compound & symmetry & functional & result \\
\hline
BaBi₂B₄O₁₀ & P2₁/c & DFT (r2SCAN) & barium 5p occupation number per atom 5.9; centroid of the occupied Ba 5p PDOS (E_VBM = 0) -10.53 eV; bismuth 6s occupation number per atom 1.8; centroid of the occupied Bi 6s PDOS (E_VBM = 0) -8.05 eV; bismuth 6p occupation number per atom 1.4; centroid of the occupied Bi 6p PDOS (E_VBM = 0) -3.56 eV \\
CsGd₂Ag₃Te₅ & Cmcm & r²SCAN+rVV10 & B/G ratio 1.95; longitudinal elastic wave velocity (v_l) 3.05 km s⁻¹; shear sound velocity 1.68 km s⁻¹; Debye velocity 1.88 km s⁻¹; θ_Debye 177 K; minimal lattice thermal conductivity (k_min) 0.36 W/m-K \\
C10H12O2 & P-1 & r²SCAN+rVV10 & energy separation between the two highest valence bands 0.11 eV \\
Pb₂Cu₁₀O₄(SeO₃)₄Cl₇ & Cm & r²SCAN+rVV10 & effective hole mass parallel to b 1.6 mₑ; m*_h,∥c 9.3 mₑ \\
K₂Tl₃PuO₆ & C2/m & DFT (r2SCAN) & m_e*[010] 2.6 mₑ; electron effective mass at 5° from the a axis 4.5 mₑ; m_e* (5° from c*) 6.1 mₑ \\
TaNb₂Sn & P4/mmm & DFT (r2SCAN) & tin 5p occupation number per atom 2.8; centroid of the occupied Sn 5p PDOS (E_F = 0) -3.40 eV \\
Sc₅Ni & C2/m & DFT (r2SCAN) & elastic stiffness constant C44 38.6 GPa; elastic stiffness constant C55 31.6 GPa; elastic stiffness constant C66 36.4 GPa; elastic stiffness constant C15 -3.3 GPa; elastic stiffness constant C25 -7.7 GPa; elastic stiffness constant C35 9.3 GPa \\
Ba₂Te₃O₁₀ & C2/m & DFT (r2SCAN) & pressure coefficient of the band gap dE_g/dP -148 meV/GPa; theoretical volumetric deformation potential of the energy gap 7.25 eV; theoretical rate of change of the minimum vertical gap with the natural logarithm of volume 6.85 eV; bulk modulus 49.0 GPa \\